Calculated properties

compound & space group & system & functional & remark & result \\
\hline
PbGe$_7$SeTe$_7$ & Cm, No. 8 & -1.5% uniaxial strain along [100] & DFT (r2SCAN) & - & directionally averaged hole effective mass (harmonic mean) 0.200 m₀; strain-induced change in total energy 0.535 meV/atom; applied uniaxial stress (σ > 0 for tension) -0.327 GPa \\
Pb$_2$MgSTeSe & Cm, No. 8 & - & DFT (r2SCAN) & - & directionally averaged hole effective mass (harmonic mean) 0.265 m₀; shear modulus (VRH average) 21.83 GPa; aggregate Young's modulus Y (VRH) 55.09 GPa; Poisson's ratio ν$_H$ in the Hill approximation 0.262; longitudinal wave speed c$_L$ in a polycrystal 3.164 km s⁻¹ \\
CaIn$_2$BaCl$_6$ & R3, No. 146 & on the lattice of CaIn2PbCl6 & DFT (PBEsol) & doubtful: two programs disagree under PBEsol & directionally averaged hole effective mass (harmonic mean) 3.222 m₀ \\
In$_3$Al$_2$PSb$_4$ & C2, No. 5 & -1.5% biaxial strain in the (001) plane & WC & - & directionally averaged hole effective mass (harmonic mean) 0.101 m₀ \\
InAl$_2$As$_3$ & Imm2, No. 44 & -1% uniaxial strain along [001] & DFT (r2SCAN) & - & directionally averaged hole effective mass (harmonic mean) 0.247 m₀; strain-induced change in total energy 0.530 meV/atom; applied uniaxial stress (σ > 0 for tension) -0.689 GPa \\
SnBi$_4$S$_7$ & Cm, No. 8 & -3% uniaxial strain along [100] & DFT (r2SCAN) & - & directionally averaged hole effective mass (harmonic mean) 0.359 m₀; strain-induced change in total energy 2.667 meV/atom; applied uniaxial stress (σ > 0 for tension) -1.045 GPa \\
LaYSi$_2$O$_7$ & C2/m, No. 12 & C2 order with 67% unlike pairs & MGGAC & doubtful & directionally averaged hole effective mass (harmonic mean) 2.608 m₀ \\
C$_6$H$_5$NO$_3$ & P2$_1$/m, No. 11 & at 2 GPa & rVV10 & - & directionally averaged hole effective mass (harmonic mean) 1.965 m₀ \\
K$_2$MgGeS$_4$ & I-42m, No. 121 & - & TASK & doubtful & directionally averaged hole effective mass (harmonic mean) 1.123 m₀ \\
Al$_4$GeO$_4$ & Cmc2$_1$, No. 36 & - & TASK & doubtful & directionally averaged hole effective mass (harmonic mean) 4.542 m₀ \\
Al$_2$Ga$_2$Sb$_3$As & P3m1, No. 156 & - & SCAN & doubtful: the gap is so narrow that the bands may be inverted & directionally averaged hole effective mass (harmonic mean) 0.113 m₀ \\
cubic Pb$_2$ScNbO$_6$ & - & - & DFT-LDA & doubtful & directionally averaged hole effective mass (harmonic mean) 0.721 m₀ \\
CdBH$_5$ & C2/c, No. 15 & -0.5% biaxial strain in the (001) plane & DFT-LDA & - & directionally averaged hole effective mass (harmonic mean) 0.996 m₀ \\
LiSr$_2$AuO$_4$ & P4/mmm, No. 123 & - & mBJ & - & directionally averaged hole effective mass (harmonic mean) 1.532 m₀ \\
Be4ZnTe5 & I-4m2 & - & mBJ & - & directionally averaged hole effective mass (harmonic mean) 0.371 m₀ \\
C$_5$H$_{10}$CdN$_4$O$_4$S$_2$ & P2$_1$2$_1$2$_1$, No. 19 & at 4 GPa & r2SCAN+D4 & doubtful & directionally averaged hole effective mass (harmonic mean) 3.606 m₀ \\
CsFeF6 & R-3m & - & hybrid DFT (HSE06) & - & directionally averaged hole effective mass (harmonic mean) 5.237 m₀; maximum site-projected spin moment 2.753 μB \\
ScInBr$_6$ & Fm-3m, No. 225 & - & MS2 & doubtful & directionally averaged hole effective mass (harmonic mean) 1.192 m₀ \\
C$_{28}$H$_{30}$O$_2$S$_2$ & P-1, No. 2 & at 4 GPa & DFT-LDA & - & directionally averaged hole effective mass (harmonic mean) 1.575 m₀ \\
In$_4$Al$_3$As$_4$P$_3$ & R3m, No. 160 & at 3 GPa & DFT (PBEsol) & - & directionally averaged hole effective mass (harmonic mean) 0.173 m₀ \\
BaSr$_2$Mg$_3$O$_6$ & C2, No. 5 & +4.5% shear strain between [100] and [010] & DFT (PBEsol) & - & directionally averaged hole effective mass (harmonic mean) 2.873 m₀; strain-induced change in total energy 3.926 meV/atom; shearing stress (τ) 1.783 GPa \\
Cu$_4$ScInAl$_2$S$_4$Se$_4$ & C2, No. 5 & - & DFT (r2SCAN) & - & directionally averaged hole effective mass (harmonic mean) 0.917 m₀ \\
Sc$_2$VAsO$_8$ & I-4, No. 82 & +2% uniaxial strain along [001], other dimensions held & hybrid DFT (HSE06) & doubtful & directionally averaged hole effective mass (harmonic mean) 2.593 m₀ \\
ScCuV2O7 & C2 & - & DFT (PBEsol) & doubtful: it relaxed to a cell whose proportions differ from the given one's by over 8% & directionally averaged hole effective mass (harmonic mean) 4.091 m₀ \\